DFT results

At the r²SCAN with HSE06 band edges level, a Ge atom occupying a Sb lattice site in tetragonal GaPt2Zr2Sb (I-42d, no. 122) (at the allowed chemical potentials that minimize its formation energy) shows a formation energy with Fermi level at valence band top (charge 0) of 0.67 eV and a formation energy with Fermi level at valence band top (charge -1) of 0.71 eV.
According to DFT (r2SCAN), a neutral Fe vacancy in Fe5Si3 (P63/mcm) (site 4d at 1/3 2/3 0, Fe-rich) (remark: Another defect let the crystal relax to a form that is 3 meV per atom lower, so the crystal may be unstable, though in a metal so small a gain may come from the sampling of k-points) has a unrelaxed formation energy of 1.27 eV and a change of net moment of 2.2 μB.
At the DFT (r2SCAN) level, the (111) surface of Sc6Al2O (Fm-3m) (ending in half a plane of O over Sc3Al) shows a tensile surface stress averaged over directions of 0.2 N/m.
At the r²SCAN with HSE06 band edges level, an Ag-site vacancy in monoclinic silver selenite (Ag2SeO3) (P21/c, no. 14) (position 4e, fractional coordinates 0.22, 0.75, 0.1, with the crystal's decomposition phases as atomic reservoirs) (remark: further charges may be stable) shows a formation energy with Fermi level at valence band top (charge 0) of 1.02 eV and a formation energy with Fermi level at valence band top (charge -1) of 1.86 eV.
At the hybrid DFT (HSE06) level, a N atom occupying a S lattice site in tetragonal Cu2BiLaO2S2 (P4mm, no. 99) (Wyckoff position 1a (0, 0, 0.51)) shows a transition level above valence band (0/-1) of 0.57 eV and a transition level below conduction band (0/-1) of 0.85 eV.
At the r²SCAN+rVV10 level, the monoclinic Ag3SbSe2S2(100) surface (C2, no. 5) (Ag-terminated, with Se beneath, from the bulk band edges) shows an electron affinity of 4.98 eV.
At the DD-RSH-CAM level, a C atom occupying a N lattice site in orthorhombic Sr2BN2F (Pnma, no. 62) (Wyckoff 4c, x = 0.15, y = 0.25, z = 0.93) shows a transition level above valence band (+1/0) of 1.40 eV, a transition level below conduction band (+1/0) of 3.61 eV, a transition level above valence band (0/-1) of 2.53 eV and a transition level below conduction band (0/-1) of 2.48 eV.
According to DFT (r2SCAN), the (10-11) face of hexagonal niobium phosphide (NbP) (P-6m2, no. 187) (P-terminated, with Nb beneath and, on the other side, Nb-terminated, with P beneath) has a mean surface energy of 2.19 J/m² and a mean tensile surface stress averaged over directions of 2.3 N/m.
At the DFT (r2SCAN) level, the tetragonal ZnAg4Ca5(001) surface (P4/mmm, no. 123) (Ca-terminated, with Zn beneath) shows a work function of 2.93 eV.
According to r²SCAN+U, a random solid solution of LaTi0.625Ga0.375O3 (Pnma, no. 62) has a mean sizes of spin moments in atomic spheres (Ti) of 0.65 μB.
At the DFT (r2SCAN) level, the tetragonal LiCa2C3H(110) surface (P4/mbm, no. 127) (terminated by half a layer of Li2H2, with Ca beneath) shows a surface energy of 1.23 J/m2.
At the PBE0 level, a Mg atom occupying a Zr lattice site neighboring a Cl atom occupying an O lattice site in m-zirconium dioxide (remark: the host may rearrange around Cl_O(+3)) shows a binding energy (positive if they attract) (Cl_O(+3) + Mg_Zr(0) → Cl_O–Mg_Zr(+3)) of 1.56 eV.
According to r²SCAN with HSE06 band edges, interstitial O in rhombohedral Rb2CdSe2O6 (R-3m, no. 166) (at the allowed chemical potentials that minimize its formation energy) (remark: further charges may be stable) has a formation energy with Fermi level in mid gap of 0.81 eV.
According to r²SCAN+rVV10 with HSE06 band edges, Se vacancy in La4N2Se3 (C2/c) (site 4e at 0 0.4 0.25) (remark: further charges may be stable) has an emission width at 300 K (hole capture at charge +1) of 0.36 eV.
At the DFT (r2SCAN) level, the (010) surface of Na2Zn2O3 (P21/c) (ending in Na over Zn) shows a tensile surface stress averaged over directions of -0.7 N/m.
At the DFT (r2SCAN) level, the (100) surface of Nb2Co21B6 (Fm-3m) (ending in B over 2 Nb and, on the other side, ending in 4 Co over 4 Co and Co5B4) shows a mean surface energy of 2.93 J/m² and a mean tensile surface stress averaged over directions of 2.0 N/m.
At the r²SCAN+rVV10 level, the (010) surface of K3DyAs2S8 (C2/c) (ending in K (out of KS2) over half a plane of K, 2 S (out of KS2) and 2 As) shows a surface energy of 0.33 J/m2.
According to r²SCAN with HSE06 band edges, S on F's site in CaF2 (Fm-3m) (in the growth that favours it most) (remark: further charges may be stable) has a formation energy with Fermi level at valence band top (charge +3) of -4.79 eV, a formation energy with Fermi level at valence band top (charge +2) of -2.55 eV, a formation energy with Fermi level at valence band top (charge +1) of 0.04 eV, a formation energy with Fermi level at valence band top (charge 0) of 3.68 eV and a formation energy with Fermi level at valence band top (charge -1) of 8.51 eV.
At the hybrid DFT (HSE06) level, N on S's site in Cu2InAlS4 (I-42m) (remark: further charges may be stable) shows a transition level above valence band (0/-1) of 0.64 eV and a transition level below conduction band (0/-1) of 1.12 eV.
At the r²SCAN with HSE06 band edges level, a Ba-site vacancy in orthorhombic BaSi2O2N2 (Pbcn, no. 60) (remark: further charges may be stable) shows an emission width at 300 K (electron capture at charge -1) of 0.72 eV.
At the r²SCAN+rVV10 level, TlF (P4/nmm) shows a layer electron affinity of 2.13 eV, a layer thickness between outermost nuclei of 3.19 Å, a layer strain when freed of 0.0 %, a layer spacing in the crystal of 6.13 Å and a shortest contact between layers of 3.71 Å.
According to DFT (r2SCAN), monoclinic Au2PdF8 (P21/c, no. 14) has an energy above hull of 0.0 meV/atom, a cohesive energy of 2.91 eV/atom, a density of 6.86 g/cm³ and a formation energy with spin-orbit coupling of -1.295 eV/atom.
According to r²SCAN with HSE06 band edges, a Si-site vacancy in FeSi-type ruthenium monosilicide (P213, no. 198) (remark: further charges may be stable) has a zero phonon line (hole capture at charge -3) of 0.47 eV, a relaxation energy (hole capture at charge -3) of 0.02 eV, an emission peak if radiative (hole capture at charge -3) of 0.45 eV and an emission width at 300 K (hole capture at charge -3) of 0.08 eV.
According to hybrid DFT (HSE06), interstitial H in tetragonal Sr3BN3 (P4/mmm, no. 123) has a transition level below conduction band (+1/0) of 0.01 eV.